Simulation summary

gaseous HfHCl, name: chlorohydridohafnium by ωB97M-V//ωB97X-D3(BJ) (remark: spin-contaminated) → Hf 6s share of the orbital emptied by vertical ionization 47 %, Hf 5d share of the orbital emptied by vertical ionization 43 %, share of the orbital emptied by vertical ionization that lies outside the free atoms' occupied shells 7 %, root-mean-square radius of the orbital emptied by vertical ionization 1.7 Å